Calculated properties

compound  system  functional  remark  result
180° domain boundary on (11-20) in wurtzite BeO  armchair inversion domain boundary, +4% biaxial strain perpendicular to the c axis  DFT-r2SCAN  not checked against measurements  areal energy density of the domain wall 206 mJ/m²; domain-wall motion barrier per unit wall area 249.4 mJ/m²; ΔP between the adjacent domains 227.6 μC/cm²
SiI3N(C(CH3)(NCH3))(CH3) adsorbed on Si-terminated MnP-type RhSi(011) (axes b < a < c)  -  detailed balance with unit sticking on r²SCAN+rVV10//rev-vdW-DF2  the same calculation in rev-vdW-DF2 missed its lab check on binding energies; a lower, chelated state may have been missed  log10 k_des (s⁻¹) at 200 °C 3.6; log10 k_des (s⁻¹) at 300 °C 6.5; log10 k_des (s⁻¹) at 400 °C 8.5
reaction AgCl(PH3)(g) + e⁻ → AgCl⁻(g) + PH3⁺(g) + e⁻  -  r²SCAN-D4//ωB97X-D3(BJ)  not checked against measurements  0 K thermochemical threshold energy 9.51 eV
an isolated pair of neutral Zn and Ba atoms  lowest electronic state found  scalar-relativistic r²SCAN  -  relative energy E_rel of the second-lowest vs. the lowest electronic configuration found at 0.3 Å 0.69 eV; relative energy E_rel of the second-lowest vs. the lowest electronic configuration found at 0.35 Å 0.75 eV; relative energy E_rel of the second-lowest vs. the lowest electronic configuration found at 0.4 Å 0.69 eV; relative energy E_rel of the second-lowest vs. the lowest electronic configuration found at 0.6 Å 0.07 eV; relative energy E_rel of the second-lowest vs. the lowest electronic configuration found at 0.7 Å 0.08 eV; relative energy E_rel of the second-lowest vs. the lowest electronic configuration found at 0.8 Å 0.48 eV
4H-SiC  Y_C, Wyckoff 2a site, 4-fold coordinated by Si, mean neighbour distance 1.89 Å  r²SCAN with HSE06 band edges  a charge may not be stable; an unsure finite-size correction; less sure for a partly filled d or f shell; the host's gap may be too narrow; this method missed its lab check  (5+/4+) thermodynamic transition level above the valence band edge 0.03 eV; (5+/4+) thermodynamic transition level below the conduction band edge 3.10 eV
an adlayer of atomic C on Si-terminated Mo5Si3(110)  1.01 nm² cell  rev-vdW-DF2  the surface itself rearranges; lies above a mixture of thinner and denser layers in rev-vdW-DF2  Φ at 6.0 adsorbates per nm² 5.18 eV; mean net charge per adsorbate from Bader analysis, coverage 6.0 per nm² -1.61 e
the gas-phase reaction MoO2I2 → MoO2I + I  -  a collision-limit estimate on ωB97M(2)//PBE0-D3(BJ)  not checked against measurements  upper bound on log10(k∞/s⁻¹) at 200 °C -14.5; upper bound on log10(k∞/s⁻¹) at 300 °C -9.0; upper bound on log10(k∞/s⁻¹) at 400 °C -5.1
interstitial H in amorphous In-Ga-Zn oxide (In:Ga:Zn = 3:1:2)  168-atom sample no. 3  DFT-r2SCAN  a learned potential made the glass; not checked against measurements  ⟨E⟩ over all O sites minus E of the most stable configuration found, charge state +1 0.83 eV; standard deviation of the O-site energies, all sites, +1 charge state 0.37 eV